DFT results

1. sulvanite-type Cu3VTe4: GGA-PBEsol shear modulus (Hill average) 20.39 GPa, Young's modulus (Hill average) 51.36 GPa, elastic constant C11 63.72 GPa, elastic constant C12 21.60 GPa, elastic constant C44 19.95 GPa
2. Ca3SSe2 in P-3m1, trigonal: PET-OMat-S+D3(BJ) (machine-learned potential) shear modulus (Hill average) 37.29 GPa, Young's modulus (Hill average) 91.06 GPa, elastic constant C11 101.1 GPa, elastic constant C12 27.05 GPa, elastic constant C13 35.11 GPa, elastic constant C33 92.76 GPa